rev-vdW-DF2//r²SCAN+rVV10 run on (2×1)-reconstructed Si(100) carrying one F on every dimer atom, etch step (*Si)2GeF2 + HF(g) → (*Si)GeF3 + *SiH (HF breaking the Ge-Si back bond; once the site has reacted with 1 F2; Ge in place of the reacting Si atom), 1.18 nm² slab cell (remark: not checked against measurements) finished: binding energy of the reactant on the surface before reaction (negative if bound) = -0.29 eV, reaction energy from the separated reactants to the product = -0.17 eV
ωB97M-V//r²SCAN+rVV10 run on H-covered Si(001)-2×1, reaction SnCl4(g) + H* → SnCl3* + HCl(g) (exchange with a surface group; the two bonds swap partners) at a surface Ge atom next to Ge, 2.36 nm² cell (remark: not checked against measurements) finished: pre-reaction adsorption energy, negative when bound = -0.47 eV
HSE06-D3(BJ)//r²SCAN+rVV10 with a CCSD(T) cluster correction run on OH-functionalized amorphous SiO2 at 4.1 OH/nm², etch step (*O)2SiF2 + CHF3(g) → (*O)SiF3 + *OCHF2 (CHF3 breaking the Si-O back bond; once the site has reacted with 1 HF), cleavage of the 1.61 Å bond of the Si initially coordinated by F at 1.57 and 1.58 Å and O at 1.60 and 1.61 Å, cell area 1.45 nm² (remark: not checked against measurements; one patch of a glass that a learned potential made; one site of one small amorphous model; the surface is metastable, as it has a lower form) finished: initial-state adsorption energy Ead (negative for binding) = -0.33 eV, reaction energy from separated reactants to product = -0.33 eV
ωB97M-V//r²SCAN+rVV10 with a CCSD(T) cluster correction run on H-passivated 4H-SiC(0001) surface with bilayer steps, reaction SiHCl(g) + H* → SiH2Cl* (insertion in a surface bond) at a surface C atom at a step's edge, in-plane supercell area 2.62 nm² (remark: not checked against measurements) finished: pre-reaction adsorption energy, negative when bound = -0.53 eV, reaction energy relative to the separated reactants = -1.89 eV
HSE06-D3(BJ)//r²SCAN+rVV10 run on LiF (100), ligand transfer F* + Al(CH3)3 → CH3* + AlF(CH3)2, which hands CH3 to a top Li atom (originally bonded to 5 F), 1.18 nm² slab cell (remark: not checked against measurements) finished: binding energy of the reactant on the surface before reaction (negative if bound) = -1.41 eV
r²SCAN+rVV10 run on bare Cu(110), reaction MoCl5 → MoCl4* + Cl* (dissociative adsorption), 1.08 nm² cell (remark: not checked against measurements) finished: pre-reaction adsorption energy, negative when bound = -5.22 eV, reaction energy relative to the separated reactants = -5.73 eV, reaction energy at the most stable site found, from separated reactants to product = -5.97 eV
ωB97M-V//r²SCAN+rVV10 run on beta-Si3N4 (10-10) surface, 4.5 NH2/nm² + 4.5 NH/nm², reaction N-H* + SiMe3(NMe2) → N-SiMe3* + HNMe2 (first ligand exchange), in-plane supercell area 1.32 nm² (remark: not checked against measurements) finished: pre-reaction adsorption energy, negative when bound = -0.79 eV, energy of the separated products relative to the separated reactants = -0.12 eV, energy of reaction from isolated reactants to isolated products, at the best site identified = -0.23 eV, reaction energy ΔE, separated reactants → adsorbed products (before desorption) = -0.61 eV, desorption energy of the volatile product = 0.49 eV
RPBE//r²SCAN+rVV10 run on hydrogen-passivated germanium (110) surface outside the reaction site, reaction Si4H10(g) → Si2H5* + Si2H5* (dissociative adsorption) at two bonded surface atoms (bare Ge and bare Ge), in-plane supercell area 1.36 nm² (remark: not checked against measurements) finished: pre-reaction adsorption energy, negative when bound = 0.40 eV, reaction energy relative to the separated reactants = -0.45 eV